Compound & Theory & Remark & SD of ε(0/-2) over sites next to voids [eV] & SD of ε(0/-1) over sites next to voids [eV] & SD of ε(-1/-2) over sites next to voids [eV] \\
\hline
(O$_{2}$)_i in a-GaZnO (Ga:Zn = 1:2) & HSE06 (relaxed in HSE06) & a learned potential made the glass; not checked against measurements, and a related check on crystals missed & 0.11 & 0.21 & 0.11 \\